First-principles data

crystal & symmetry & case & theory & result \\
\hline
RaPb$_2$F$_6$ & Immm, no. 71 & temperature: 300 & PET-MAD, anharmonic (SCPH), on a structure that the potential relaxed and DFT didn't & minimum static SCPH frequency in the supercell at 300 K with a machine-learning interatomic potential 17 cm-1; lowest static phonon frequency among unit-cell-doubling modes at 300 K from SCPH using a machine-learning interatomic potential 28 cm-1; σ^A(300 K) from SCPH using an ML potential 0.46; vibrational free energy at 300 K from SCPH with a machine-learned potential -37.8 meV/atom; lowest temperature of dynamical stability from SCPH with an MLIP 0.0 K \\
La3Si3F2 & Cmcm & temperature: 300 & PET-OMat, anharmonic (SCPH), on a structure that the potential relaxed and DFT didn't & minimum static SCPH frequency in the supercell at 300 K with a machine-learning interatomic potential 38 cm-1; lowest static phonon frequency among unit-cell-doubling modes at 300 K from SCPH using a machine-learning interatomic potential 87 cm-1; σ^A(300 K) from SCPH using an ML potential 0.24; vibrational free energy at 300 K from SCPH with a machine-learned potential -14.2 meV/atom; lowest temperature of dynamical stability from SCPH with an MLIP 0.0 K \\
KYSi & P4/nmm, no. 129 & temperature: 300 & PET-OMAD, anharmonic (SCPH), on a structure that the potential relaxed and DFT didn't & minimum static SCPH frequency in the supercell at 300 K with a machine-learning interatomic potential 8 cm-1; lowest static phonon frequency among unit-cell-doubling modes at 300 K from SCPH using a machine-learning interatomic potential 8 cm-1; static frequency of the lowest Γ-point optical phonon, if polar, at 300 K from SCPH with a machine-learned potential 53 cm-1; σ^A(300 K) from SCPH using an ML potential 0.23; vibrational free energy at 300 K from SCPH with a machine-learned potential -42.9 meV/atom; lowest temperature of dynamical stability from SCPH with an MLIP 220 K \\
ThZrF$_8$ & P$\bar{4}$, no. 81 & temperature: 300 & PET-MAD, anharmonic (SCPH), on a structure that the potential relaxed and DFT didn't & minimum static SCPH frequency in the supercell at 300 K with a machine-learning interatomic potential 53 cm-1; lowest static phonon frequency among unit-cell-doubling modes at 300 K from SCPH using a machine-learning interatomic potential 59 cm-1; σ^A(300 K) from SCPH using an ML potential 0.26; vibrational free energy at 300 K from SCPH with a machine-learned potential 15.1 meV/atom; lowest temperature of dynamical stability from SCPH with an MLIP 0.0 K \\
palladium hydride (PdH) & Fm$\bar{3}$m, no. 225 & temperature: 300 & PET-OMAD, anharmonic (SCPH) (on a structure that the potential relaxed and DFT didn't) & minimum static SCPH frequency in the supercell at 300 K with a machine-learning interatomic potential 42 cm-1; lowest static phonon frequency among unit-cell-doubling modes at 300 K from SCPH using a machine-learning interatomic potential 86 cm-1; σ^A(300 K) from SCPH using an ML potential 0.63; vibrational free energy at 300 K from SCPH with a machine-learned potential 25.6 meV/atom; lowest temperature of dynamical stability from SCPH with an MLIP 0.0 K \\
Li$_2$SnF$_4$ & C2/m, no. 12 & temperature: 300 & PET-MAD, anharmonic (SCPH) (on a structure that the potential relaxed and DFT didn't) & minimum static SCPH frequency in the supercell at 300 K with a machine-learning interatomic potential 26 cm-1; lowest static phonon frequency among unit-cell-doubling modes at 300 K from SCPH using a machine-learning interatomic potential 31 cm-1; static frequency of the lowest Γ-point optical phonon, if polar, at 300 K from SCPH with a machine-learned potential 56 cm-1; σ^A(300 K) from SCPH using an ML potential 0.35; vibrational free energy at 300 K from SCPH with a machine-learned potential 13.1 meV/atom; lowest temperature of dynamical stability from SCPH with an MLIP 0.0 K \\
LiGaGeO$_4$ & I$\bar{4}$, no. 82 & temperature: 300 & PET-MAD, anharmonic (SCPH), on a structure that the potential relaxed and DFT didn't & minimum static SCPH frequency in the supercell at 300 K with a machine-learning interatomic potential 56 cm-1; lowest static phonon frequency among unit-cell-doubling modes at 300 K from SCPH using a machine-learning interatomic potential 58 cm-1; static frequency of the lowest Γ-point optical phonon, if polar, at 300 K from SCPH with a machine-learned potential 201 cm-1; σ^A(300 K) from SCPH using an ML potential 0.21; vibrational free energy at 300 K from SCPH with a machine-learned potential 51.3 meV/atom; lowest temperature of dynamical stability from SCPH with an MLIP 0.0 K \\
Na2Li2Cu2Se3 & I4mm & temperature: 300 & PET-MAD, anharmonic (SCPH), on a structure that the potential relaxed and DFT didn't & minimum static SCPH frequency in the supercell at 300 K with a machine-learning interatomic potential 17 cm-1; lowest static phonon frequency among unit-cell-doubling modes at 300 K from SCPH using a machine-learning interatomic potential 25 cm-1; static frequency of the lowest Γ-point optical phonon, if polar, at 300 K from SCPH with a machine-learned potential 36 cm-1; σ^A(300 K) from SCPH using an ML potential 0.42; vibrational free energy at 300 K from SCPH with a machine-learned potential -28.2 meV/atom; lowest temperature of dynamical stability from SCPH with an MLIP 0.0 K \\